Computed values

| Crystal | Symmetry | System | Theory | Remark | Result | observed |
|---|---|---|---|---|---|---|
| CaPdAl6 | P4/mmm | - | AM05 | - | near-Fermi-level density of states (DOS, window half-width ≈ 0.2 eV) 0.287 states/eV per atom | - |
| SnPb2Si13 | P-42m | +2.4% isotropic strain within the (001) plane | r2SCAN | - | a 5.800 Å; lattice constant c 11.20 Å; crystal density 3.958 g cm⁻³; ⟨d_NN⟩ 2.445 Å; shortest Pb–neighbor distance in the first coordination shell 2.602 Å; first-shell Pb bond distance (max.) 2.623 Å | - |
| CaCoF5 | C2/m | -1% isotropic strain within the (001) plane | r2SCAN | - | first-shell Co bond distance (max.) 1.937 Å; (001) out-of-plane strain 0.129 % | - |
| Au2CuPbTe4 | I-42m | - | rMS-RPBEl | - | near-Fermi-level density of states (DOS, window half-width ≈ 0.2 eV) 0.500 states/eV per atom | - |
| FeRh2In3 | P4/mmm | - | optB86b-vdW | not the ground state | formation energy -0.16 eV per atom | - |
| NiSiP2 | R3m | - | BEEF-vdW | doubtful: it includes the strain energy of another functional's geometry | total-energy difference E − E(ordered P-4m2) 27.63 meV atom⁻¹ | - |
| BaCdO2 | P4/nmm | - | PET-OMat-S (machine-learned potential) | - | lowest Γ-point phonon frequency excluding acoustic modes (imaginary reported as negative) -57.11 1/cm | - |
| Mg2Be2Zn3S7 | Cm | - | r2SCAN | - | orientationally averaged effective hole mass (harmonic average) 0.651 m_0 | - |
| InSbSe2Te | P3m1 | - | vdW-DF3-opt2 | - | formation energy -0.35 eV per atom | - |
| SrO | P63/mmc | -2% biaxial strain in the (11-20) plane | HSE06 | - | theoretical energy band gap 4.45 eV | unstrained SrO (phase not stated): band gap = 5.7 eV (indirect, approximate) |
| Hg2Mg2SeTe3 | P3m1 | - | HSE06 | - | theoretical energy band gap 0.53 eV | - |
| YS2 | C2/m | in the unit cell of LuS2 | MACE-MPA-0 (machine-learned potential) | - | bulk elastic modulus 87 GPa | - |
| Cu12InSn2 | I4/m | - | PET-OMAD-S (machine-learned potential) | - | atomic volume 13.3 A^3/atom | - |
| Y4Co3Pt | P4/mmm | - | MACE-MPA-0 (machine-learned potential) | - | atomic volume 19.6 A^3/atom | - |
| In2Ga2Al2SbN5 | C2 | - | PET-MAD-S 1.6 (machine-learned potential) | - | formation energy -0.36 eV per atom | - |
| InGaAsSb | P4/mmm | at a pressure of 1 GPa | PBEsol | - | near-Fermi-level density of states (DOS, window half-width ≈ 0.2 eV) 0.539 states/eV per atom; ⟨v_F⟩ 8.402 10⁵ m/s | - |